First-principles data

Within HSE06, a neutral Co-on-B antisite defect (Co_B) in LaFeCoB₂ in #119 (25 atoms per supercell, pure elements as reference) (remark: doubtful: it includes the strain energy of another functional's geometry) is found to have an energy of formation of 4.0 eV.

Within PBEsol, a (010) slab of WVO₄ in #60 (11.0 Å thin film) (remark: not the ground state; doubtful) is found to have an electron work function of 5.2 eV.

Co₅Pd₃ in #139 was studied in EAM (force field), where its polycrystalline shear modulus in the Voigt-Reuss-Hill approximation equals 61.55 GPa, its Young's modulus (Voigt–Reuss–Hill average) equals 166.1 GPa, its C11 equals 285.4 GPa, its C12 equals 104.9 GPa, its C13 equals 161.8 GPa and its C33 equals 220.6 GPa.

ZnPb3Si2 in Pn-3m was studied in TM, where its atomic volume equals 26 Å³/atom.

A film with its surfaces parallel to the (001) planes of Rh₂Ni₃ (parent-cubic {110} orientation, with a thickness of about 13 Å) was studied in HSE06, where its computed bandgap equals 0.0 eV.

A neutral Sb-on-Ga antisite defect (Sb_Ga) (site 1 of 3) in In₄Ga₃Sb₇ in #8 (42 atoms per supercell, pure elements as reference) was studied in HSE06 (remark: doubtful: it includes the strain energy of another functional's geometry), where its energy of formation equals 1.5 eV.

Within evGW@r²SCAN, a neutral Sc-on-Cr antisite in RbScCr2O8 in C2/m (36-atom cell) is found to have a computed maximum gap around the Fermi energy of 6.036 eV and a computed ε(lowest unoccupied) − ε(highest occupied) of 6.036 eV.

Within r2SCAN, a (010) slab of SrZn₂InGa in #44 (8.7 Å thin film) is found to have a nearest-neighbor distance averaged over all atoms of 2.725 Å, a geometric slab thickness excluding atomic radii of 6.865 Å and a minimum atomic pair distance r_min of 2.501 Å.

A (100) slab of InAl₂NP₂ in #44 (5.6 Å thin film) was studied in vdW-DF2, where its computed bandgap equals 1.1 eV.

Within WC, a neutral O interstitial defect (Oᵢ) in Ca₂MgZnBi₄ in #119 (32 atoms per supercell, pure elements as reference) (remark: doubtful: it includes the strain energy of another functional's geometry) is found to have an energy of formation of -3.2 eV.

Within PBEsol, a Ga atom occupying a Cu lattice site (Ga_Cu) (site 1 of 2) in enargite Cu₃AsS₄ (sublattice concentration 1/12) is found to have a density of states N(E) averaged over approximately EF ± 0.4 eV of 0.377 states/eV per atom.

A Mn atom occupying a Ti lattice site (Mn_Ti) in TiAl₂ in #194 (sublattice concentration 1/12) was studied in r²SCAN+rVV10, where its density of states N(E) averaged over approximately EF ± 0.4 eV equals 0.411 states/eV per atom, its spin polarization near the Fermi level equals 3.22 %, its net magnetic moment of the simulation cell (spin only) equals 2.123 μ_B and its largest single-site spin moment (m_max) equals 3.827 μ_B.

Cd substituting for In (site 1 of 2) in Ag2In in P-62m (11.1% Cd) was studied in HSE03 (remark: doubtful: the k-mesh, or the interpolation on it, may be too coarse), where its density of states N(E) averaged over approximately EF ± 0.4 eV equals 0.234 states/eV per atom.

A (101̄0) slab of MnCo in #164 (10.6 Å thin film) was studied in PBEsol (remark: doubtful), where its electron work function equals 4.8 eV.

Within r²SCAN+rVV10, a Sn atom occupying a Pb lattice site (Sn_Pb) in Pb₂GeBr₆ in #162 (sublattice concentration 1/6) is found to have a substitution energy E_sub of 0.7 eV.

Pd₄Au₅ in #139 was studied in r2SCAN, where its lattice parameter a equals 8.585 Å, its lattice constant c equals 3.985 Å, its crystallographic density Dx equals 15.95 g/cm^3, its nearest-neighbor distance averaged over all atoms equals 2.825 Å and its minimum atomic pair distance r_min equals 2.824 Å.